{"compound": "amorphous Si3N4 surface with 4.3 NH2 nm⁻² and 4.3 NH nm⁻²", "system": "reaction N-H* + MoCp2H2 → N-MoH2(C5H5)* + CpH (MoCp2H2 = bis(cyclopentadienyl)dihydridomolybdenum), surface cell area 1.16 nm²", "method": "r²SCAN+rVV10", "remark": "not checked against measurements; its edge-sharing tetrahedra may be unusually reactive; one patch of a glass that a learned potential made; the slab has a lower form", "reaction energy (from the separated reactants to the adsorbed products) [eV]": 0.56, "reaction energy (from the separated reactants to the separated products) [eV]": 1.80, "reaction energy (from the separated reactants to the separated products, with the surface annealed) [eV]": 1.36, "desorption energy of the gaseous product [eV]": 1.24}
{"compound": "Al(CH3CH(CH2)CH3)2(Me-amd) adsorbed on Al-terminated RuAl(100)", "system": "Me-amd: N,N'-dimethylacetamidinate", "method": "detailed balance with unit sticking on optB88-vdW//rev-vdW-DF2", "remark": "the same calculation in rev-vdW-DF2 missed its lab check on binding energies", "log10 of the desorption rate constant in s⁻¹ (200 °C)": 0.7, "log10 of the desorption rate constant in s⁻¹ (300 °C)": 4.3, "log10 of the desorption rate constant in s⁻¹ (400 °C)": 6.8}
{"compound": "bulk InAs (F-43m) in which 3.12% of the indium sites are occupied by germanium (impurity density 5.6×10²⁰ cm⁻³)", "system": "without spin-orbit coupling, r2SCAN+rVV10 cell size and shape kept as before doping, periodically spaced neutral dopants", "method": "LAK on r²SCAN geometries", "remark": "the same calculation in HSE06 missed its lab check", "theoretical change in the band gap (undoped host with as many electrons in jellium) [eV]": -0.007}
{"compound": "diamond cubic elemental silicon", "space_group": "Fd-3m", "system": "Fe_i defect, charge +1, spin 3/2, about C3v symmetry, nucleus: Si with 4 Si at 2.36 to 2.42 Å and 1 Fe at 2.70 Å, 2.7 Å from the atom with the most spin, mean of 3 alike", "method": "r²SCAN on HSE06 geometries", "net spin on the atom (in its Voronoi cell) [electrons]": 0.018}